First-principles data

According to r²SCAN, tetragonal Al6 La1 Rh1 (space group P4/mmm, tetragonal) has a R at λ = 450 nm of 54 %, a R at λ = 550 nm of 55 %, a R at λ = 633 nm of 57 % and a R at λ = 650 nm of 57 %.

According to r²SCAN, tetragonal Mn1 Rh9 Sc2 (space group P4/mmm, tetragonal) has a Fermi-level DOS projected onto Sc 3d orbitals (per eV per Sc atom) of 0.29, a Fermi-level DOS projected onto Mn 3d orbitals (per eV per Mn atom) of 0.36 and a Fermi-level DOS projected onto Rh 4d orbitals (per eV per Rh atom) of 0.80.

At the r2SCAN+rVV10 shifted to the HSE06 gap level, C13H19NO2 (space group P-1) shows a direct absorption edge (α = 1 μm⁻¹) of 4.43 eV, a theoretical optical absorption onset relative to E_g of 0.07 eV, a direct absorption edge (α = 10 μm⁻¹) of 5.06 eV, a direct contribution to the absorption coefficient at 589 nm of 0.00 per μm and an ideal solar cell efficiency for a 0.5 μm thick absorber with direct absorption only of 0.0 %.

At the r²SCAN level, tetragonal Ga1 Ir1 Rh1 Ta1 (space group I4̄m2, tetragonal) shows an imaginary part of the interband dielectric function at 0.5 eV of 40, an imaginary part of the interband dielectric function at 0.75 eV of 31, an imaginary part of the interband dielectric function at 1 eV of 24, an imaginary part of the interband dielectric function at 1.25 eV of 27, an imaginary part of the interband dielectric function at 1.5 eV of 23 and an imaginary part of the interband dielectric function at 2 eV of 22.

At the r2SCAN+rVV10 shifted to the HSE06 gap level, monoclinic C₅H₁₂ClN₃O₂ (space group P2₁, monoclinic) shows a long-wavelength refractive index of 1.64, an electronic contribution to the dielectric constant of 2.69, a RI at 589 nm of 1.66, a Δn (long-wavelength limit) of 0.127, a birefringence at 589 nm of 0.134 and an Abbe number V_d of 55.

According to r²SCAN, hexagonal In3 Ni1 Ru2 Sc3 (space group P6̄2m, hexagonal) has a principal component of the electric field gradient at the scandium site of 2.61 ×10²¹ V/m², an asymmetry parameter of the electric field gradient at Sc of 0.22, a Sc quadrupolar coupling constant C_Q (absolute value) of 13.9 MHz, a highest-frequency Sc NQR line of 2.96 MHz, a principal component of the electric field gradient at the nickel site of 3.83 ×10²¹ V/m² and an asymmetry parameter of the electric field gradient at Ni of 0.00.

At the r2SCAN+U level, tetragonal K4 O12 Pu3 Tl1 (space group I4/m, tetragonal) shows a potassium 3p occupation number per atom of 6.0, a barycentre of the filled part of the K 3p band referenced to the valence band edge E_v of -12.48 eV, a thallium 6s occupation number per atom of 1.7, a barycentre of the filled part of the Tl 6s band referenced to the valence band edge E_v of -2.94 eV, a thallium 6p occupation number per atom of 0.5 and a barycentre of the filled part of the Tl 6p band referenced to the valence band edge E_v of -4.03 eV.

According to r²SCAN, rhombohedral Ag2 Cl6 In1 Li1 (space group R3, rhombohedral) has a formation energy of -1.22 eV/atom.

At the r2SCAN+U level, tetragonal sodium cobalt diphosphate shows an average volume of sodium atoms by Bader partitioning of 9.3 Å3, an average volume of cobalt atoms by Bader partitioning of 11.0 Å3, an average volume of phosphorus atoms by Bader partitioning of 2.9 Å3 and an average volume of oxygen atoms by Bader partitioning of 16.8 Å3.

At the r²SCAN level, orthorhombic Ga2 Zr1 (space group Imma, orthorhombic) shows an average volume of zirconium atoms by Bader partitioning of 15.9 Å3 and an average volume of gallium atoms by Bader partitioning of 18.2 Å3.

At the r2SCAN+rVV10 level, orthorhombic C₇H₉N (space group Fdd2, orthorhombic) shows an electron effective mass along c of 2.0 m_0, an electron m* (∥ a) of 6.8 m_0 and an electron effective mass along the b axis of 19 m_0.

At the r²SCAN level, orthorhombic In2 Ni1 Y5 (space group Pbam, orthorhombic) shows a mean atomic volume of 26.8 Å^3/atom.

At the r²SCAN level, tetragonal Mo5 Nb4 V1 (space group P4/mmm, tetragonal) shows a R at λ = 450 nm of 58 %, a R at λ = 550 nm of 57 %, a R at λ = 633 nm of 57 % and a R at λ = 650 nm of 58 %.

According to r²SCAN, LaTi2Fe9 (space group R-3m) has a bulk resistivity times mean free path along the axis where the product is largest of 27.5 ×10⁻¹⁶ Ω m² and a spin polarisation of the current of 29 %.

At the r2SCAN+U+rVV10 level, Tl3V2Cl9 (space group Cm) shows a formation energy of -1.39 eV/atom.

At the r2SCAN+rVV10 level, the 155Gd Mössbauer resonance in cubic Bi1 Gd1 Pt1 (space group F4̄3m, cubic) shows a Gd Mössbauer isomer shift with respect to a source in SmPd₃ of 0.40 mm/s, a gadolinium nuclear quadrupole coupling e²Qq of -0.02 mm/s, a principal component of the electric field gradient at the gadolinium site of -0.041 ×10²¹ V/m² and an asymmetry parameter of the electric field gradient at Gd of 0.00.

At the HSE06 level, monoclinic C₁₂H₁₀Hg (space group P2₁/c, monoclinic) shows a theoretical smallest direct band-gap energy E_g,dir of 4.86 eV, a theoretical E_g (with SOC) of 4.66 eV and a theoretical lowest direct bandgap including spin-orbit interaction of 4.82 eV.

At the r²SCAN level, rhombohedral Be2 Cs1 F8 Ga1 (space group R3̄m, rhombohedral) shows a hole effective mass in the ab plane of 6.2 m_0 and a m_h* along c of 5.1 m_0.

According to r²SCAN, ScHfFeCo (space group P4mm) has a scandium 3d occupation number per atom of 1.9, a centroid of the occupied Sc 3d PDOS (E_F = 0) of -1.81 eV, a hafnium 5d occupation number per atom of 3.2, a centroid of the occupied Hf 5d PDOS (E_F = 0) of -2.41 eV, an iron 3d occupation number per atom of 7.0 and a centroid of the occupied Fe 3d PDOS (E_F = 0) of -1.42 eV.

At the r²SCAN level, orthorhombic Al1 Na1 O4 Pt1 (space group Imma, orthorhombic) shows a second-order elastic constant C11 of 227 GPa, a second-order elastic constant C12 of 78.5 GPa, a second-order elastic constant C13 of 97.4 GPa, a second-order elastic constant C22 of 307 GPa, a second-order elastic constant C23 of 151 GPa and a second-order elastic constant C33 of 200 GPa.

At the r²SCAN level, monoclinic P1 Si1 V1 (space group C2/m, monoclinic) shows a L* (CIELAB colour) of 78, a color coordinate a* of 2, a colour coordinate b* of -1 and a C* of 3.

According to r²SCAN, monoclinic Ge4 Ir1 Rh3 (space group Pm, monoclinic) has a Re ε_r at 633 nm wavelength of 13 and a dielectric loss factor ε″ at 633 nm wavelength of 18.

At the r2SCAN+rVV10 level, hexagonal Cd1 P2 Rb2 Zn1 (space group P6̄m2, hexagonal) shows an electron eff. mass (ab plane) of 0.091 m_0 and an electron effective mass along c of 0.41 m_0.

At the r²SCAN level, SrY2Ag2 (space group P4/mbm) shows a mean atomic volume of 28.5 Å^3/atom.